DFT results

HSE06 gives the Ti_Mg–V_O pair in MgO (charge +1, spin 1/2, about C2v symmetry, nucleus: Mg with 5 O at 2.06 to 2.14 Å, 3.0 Å from the atom with the most spin, mean of 2 alike) a ²⁵Mg quadrupolar coupling constant CQ of 1.60 MHz, a η of 0.65, an atomic spin population (Voronoi partitioning) of -0.004 electrons and a PAW-sphere s spin population of the atom of -0.001 electrons.